Simulation summary

According to HISS, V₃Se₄ (#12) (remark: not the ground state) has a computed E_gap of 0.00 eV. At the LDA level, Li₂TlAsS₄ (#121) shows a K0 of 37 GPa. At the TM level, a substitutional phosphorus impurity at the sulfur site (site 2 of 5) in a sheet of ZrSn₄S₁₀ (1 of 20 replaced) shows a M_tot per cell of 1 μB and a max. atomic spin moment ms of 0.298 μB. According to r2SCAN+D4, the (010) face of Al₃BNP₃ (#8) (film thickness 3.5 Å) has a specific surface energy of 0.58 J m-2. According to PBEsol, Ta₃VW₄ (#123) has a cell volume per atom of 16.0 Å3/atom. At the r2SCAN+D3(BJ) level, the (001) face of ZnSb₂ (#96) (film thickness 10.5 Å) shows an electron affinity of 3.59 eV. According to HSE06, the (010) surface of K2PbSeTe (P21/m) (6.8 Å film) has a computed E_gap of 2.47 eV. At the r2SCAN+SOC level, a neutral Hf vacancy in HfZr5N3 (Cmmm) (36-atom cell) shows a DOS within ~0.4 eV of EF of 0.533 states/eV per atom.